[PBEsol] SrCu₂Si₂ (strontium copper silicide) [I4/mmm], (101) slab: work function = 2.45 eV
[r2SCAN] TaFeB3 [Cmcm]: net magnetization = 0.00 μB per atom
[AMSET without the carriers' screening of phonons (r2SCAN's bands fitted to HSE06's, with spin-orbit coupling)] chalcopyrite CuGaTe₂, temperature: 600, bands: hse06, carriers: holes, doping: 19: AMSET-calculated hole mobility μ_h at 600 K = 113 cm²/(V s), μ_h (AMSET, 600 K, second-best axis) = 111 cm²/(V s), ratio of POP to total scattering rate for holes in the pristine crystal at T = 600 K = 89 %, intrinsic hole–polar-phonon scattering rate at 600 K = 31.4 per ps, AMSET carrier mobility at a p-type doping level of 10¹⁹ cm⁻³ and T = 600 K = 80 cm²/(V s), σ (p = 10¹⁹ cm⁻³, 600 K, AMSET) = 129 S/cm
[strained cells' levels (r2SCAN, without spin-orbit coupling)] Al₂MoO₆ (aluminum molybdenum oxide) [P4₂/mnm]: deformation potential constant E_1 for electrons = 2.7 eV
[Boltzmann equation in r2SCAN+rVV10, with Li's mass set to 108] Li₂SnSe₃ (lithium tin selenide) [Cc], temperature: 300, mass of: Li, mass: 108.0: r2SCAN Boltzmann-transport lattice thermal conductivity κ_lat at 300 K, averaged over x, y and z, with the mass of one element artificially changed = 1.37 W/mK, r2SCAN Boltzmann-transport lattice thermal conductivity κ_l along the best-conducting direction at 300 K after mass substitution on one element = 1.67 W/mK, lowest directional κ_L at 300 K (r2SCAN, phonon BTE, mass of one element altered) = 1.16 W/mK, r2SCAN-BTE phonon thermal conductivity anisotropy factor (highest/lowest direction) at 300 K after changing the atomic mass of one element = 1.44, orientationally averaged lattice thermal conductivity κ_l at 300 K with monoisotopic elements and mass substitution on one species (Peierls–Boltzmann equation, r2SCAN) = 1.40 W/mK, mean relative phonon linewidth at 300 K (BTE, r2SCAN, one element's mass changed) = 3.02 %
[r2SCAN] Ag-Au-Sn compound Ag₃Au₂Sn [R32], (112̄0) slab: surface energy σ = 0.68 J/m^2
[r2SCAN] SrPtSn3 [I4mm]: rms electron velocity at the Fermi level = 7.21 10⁵ m/s, ħω_p,a = 4.37 eV, Drude plasma frequency for E ∥ b = 4.37 eV, ħω_p,c = 3.83 eV
[r2SCAN] RhPtZn3Sn2 [P63/mmc]: density ρ = 9.77 g/cm^3, ΔE vs. competing phases = 10 meV/atom, cohesion energy = 3.57 eV/atom, DOS at E_F = 0.33 per eV per atom
[r2SCAN] ZrSiO₄ [I4₁/amd], gap: HSE06, wavelength: 589, thickness: 500: computed Kane energy at the minimum direct band gap = 0.03 eV
[an independent-particle absorption spectrum (r2SCAN, shifted to HSE06's gap)] Na₂TeO₃ [P2₁/c], gap: HSE06, wavelength: 589, thickness: 500: computed absorption onset offset E_onset − E_g = 0.07 eV, refractive index at a wavelength of 589 nm = 1.91, birefringence value (Δn) at λ = 589 nm = 0.151
[r2SCAN] Zr7Ir3 [P63mc]: density ρ = 9.52 g/cm^3, ΔE vs. competing phases = 28 meV/atom, cohesion energy = 6.78 eV/atom, DOS at E_F = 0.85 per eV per atom
[r2SCAN, of the electrons alone, at long wavelengths] MgScO(BO3) [Pnma]: birefringence δ = 0.033, refractive index (RI) = 1.812
[HSE06 with spin-orbit coupling where it matters, over all directions] Sr₃Ge₂P₄ [P2₁/c]: electron band mass = 0.70 m_0
[r2SCAN] Co7Ni2 [P-31m]: site magnetic moment (max.) = 2.04 μB, magnetization = 1.73 T, magnitude of the spin polarisation P at the Fermi energy = 71 %, FM stabilisation energy against the most favourable competing order = 103 meV per magnetic atom
[HSE06] Rb₃Ta(O₂)₄ [I4̄2m]: net magnetization = 0.00 μB per atom
[r2SCAN] Ti-V-Mo compound Ti₃VMo [R3m]: site magnetic moment (max.) = 1.56 μB, magnetization = 0.00 T, magnitude of the spin polarisation P at the Fermi energy = 0.00 %, FM stabilisation energy against the most favourable competing order = -5 meV per magnetic atom
[r2SCAN] Ti4AlC3 [P63/mmc]: B_0 = 183 GPa
[r2SCAN] Rh-Cu-Ga compound RhCuGa₂ [Fm3̄m]: density ρ = 9.46 g/cm^3, ΔE vs. competing phases = 146 meV/atom, cohesion energy = 4.08 eV/atom, DOS at E_F = 0.37 per eV per atom
[r2SCAN] Cu₂CdSiSe₃S [Cm]: average volume per atom = 21.5 Å3/atom
[r2SCAN+U] MgCoTi(PO₄)₃ [R3c]: computed energy band gap = 1.68 eV
[r2SCAN] CaRh₆Si₃As [P6̄m2]: B_0 = 201 GPa
[r2SCAN] Zn₄Te₃Se [R3m]: average volume per atom = 27.1 Å3/atom
[r2SCAN] defect zincblende Si₃P₄: B_0 = 78 GPa
[r2SCAN] Ni-Ga compound Ni₇Ga [Fm3̄m]: net magnetization = 0.51 μB per atom